First-principles data

TiO<sub>2</sub> in the rutile structure with Ga on 2 of the Ti sites and 1 O site left vacant in 8 formula units (lowest arrangement found, (001) film at +2% biaxial strain, space group P1, the ideal rutile cell's axes a ≤ b) was studied in DFT-PBEsol (remark: the same calculation in PBEsol on the r2SCAN+rVV10 structure missed its lab check), where its optical dielectric constant along the a axis equals 5.70, its ε<sub>∞</sub> along b equals 5.86 and its ε<sub>∞</sub> (E ∥ c) equals 6.82. Within DFT-PBEsol, perovskite SrHfO3 ((111) film at 0% biaxial strain, space group Pnma, pseudocubic axes a ≤ b ≤ c) (remark: the same calculation in PBEsol on the r2SCAN+rVV10 structure missed its lab check) is found to have an optical dielectric constant along the a axis of 4.42, an ε<sub>∞</sub> along b of 4.45 and an ε<sub>∞</sub> (E ∥ c) of 4.45.